Calculated properties

PBEsol+D3 gives BaI6SrTl2 (space group R3, no. 146) (+3% [0001] uniaxial strain) (remark: doubtful: it relaxed to a cell whose proportions differ from the given one's by over 8%) a harmonic mean of the directional hole effective masses of 1.039 m0, a strain energy of 0.307 meV/atom and a uniaxial stress (tension positive) of 0.084 GPa.

MACE-MPA-0 (machine-learned potential) predicts that AgAlCu2 (space group P4/mmm, no. 123) has a B_0 of 120 GPa.